Simulation summary

[PET-MAD-S 1.6 (machine-learned potential)] Sc₂InAl₂N₅ (space group #166), under biaxial strain of -3.6% in the (0001) plane, other dimensions fixed: strain energy = 51.56 meV atom⁻¹, avg. in-plane stress (+ = tension) = -24.04 GPa